Calculated properties

We ran r2SCAN+rVV10 on orthorhombic Ba₄Sb₄Te₁₁ in Pnnm and found that its net moment is 0.00 μB per atom.
When monoclinic Bi₂₄HfSb₇Se₄₈ in Cm is calculated with r2SCAN+rVV10, the net moment is 0.00 μB per atom.